Calculated properties

[r2SCAN] Ti6IrGa5 in Immm: 3d orbital population per Ti atom (occupied states) = 2.9, Ti 3d-band center vs. EF (occupied states) = -1.69 eV, 5d orbital population per Ir atom (occupied states) = 7.9, Ir 5d-band center vs. EF (occupied states) = -3.45 eV, 4s orbital population per Ga atom (occupied states) = 1.1, Ga 4s-band center vs. EF (occupied states) = -7.11 eV
[r2SCAN] Cu14ZnGa in Amm2: Drude plasma frequency = 7.32 eV, r.m.s. Fermi speed = 8.95 ×10⁵ m/s, interconnect figure of merit ρλ = 8.73 ×10⁻¹⁶ Ω m², ħω_p,min = 7.13 eV, largest principal value of ωp = 7.43 eV, product of resistivity and electron mean free path along the most favourable axis = 8.51 ×10⁻¹⁶ Ω m²
[r2SCAN] B2Pt8Zn in C2/m: mean atoms-in-molecules (AIM) charge on Pt = -0.26 e, mean atoms-in-molecules (AIM) charge on Zn = 0.72 e, mean atoms-in-molecules (AIM) charge on B = 0.69 e
[r2SCAN] B4Ga3NdO12 in R32: effective mass of electrons = 0.64 m_0
[r²SCAN+rVV10] Ba2ZnSnSe5 in Cmc21: energy above the convex hull = 52 meV/atom, crystal binding energy relative to isolated atoms = 3.96 eV atom⁻¹, volumetric mass density = 5.54 g/cm^3, ΔEf with SOC = -1.388 eV atom⁻¹
[r2SCAN] In2Pd6Pt in Fmmm: absorption cross section per unit volume of a small sphere in water from 400 to 700 nm = 21 μm²/μm³, absorption cross section per unit volume of a small sphere in water from 700 to 1350 nm = 4.6 μm²/μm³
[r²SCAN+U] Ag3UI2F6 in C2/m: heat of formation = -2.17 eV atom⁻¹
[r²SCAN+rVV10] PaS6Tl5 in C2/m: absorption cross section per unit volume of a small sphere in water from 400 to 700 nm = 8.3 μm²/μm³, absorption cross section per unit volume of a small sphere in water from 700 to 1350 nm = 4.8 μm²/μm³
[r2SCAN] AlOScY2 in P4/mmm: worst-axis ρ0λ = 14.6 ×10⁻¹⁶ Ω m²
[r2SCAN] Ir2PdZn8 in Cmmm: L* (CIELAB colour) = 81, CIELAB a* = 0.00, color parameter b* = 6, CIELAB chroma C* = 6
[r2SCAN] AlCa2Zn5 in Cmcm: heat of formation = -0.26 eV atom⁻¹
[r²SCAN+rVV10] Tl2BeBr4 in P21/m: minimum Be–Br interatomic distance = 2.18 angstrom, minimum Tl–Br interatomic distance = 3.25 angstrom
[r2SCAN] IrLa2Ni3Sb4 in P-4m2: heat of formation = -0.72 eV atom⁻¹
[r2SCAN] Al9Mg2Zn in P4/mmm: orbital-resolved DOS at EF for Zn 3d (eV⁻¹ per Zn atom) = 0.020, orbital-resolved DOS at EF for Al 3p (eV⁻¹ per Al atom) = 0.29
[r2SCAN] BaPt2 in P6/mmm: average QTAIM atomic volume of Ba = 25.2 Å³, average QTAIM atomic volume of Pt = 26.2 Å³
[r²SCAN shifted to the HSE06 gap] tetragonal AgInS2: static index of refraction (electronic only) = 2.47, ε∞ = 6.10, 589 nm refractive index = 2.66, static electronic birefringence = 0.025, birefringence Δn at 589 nm = 0.124, photon energy at which the direct absorption coefficient reaches 1 μm⁻¹ = 1.58 eV; vs measured: refractive index 2.5 (chalcopyrite)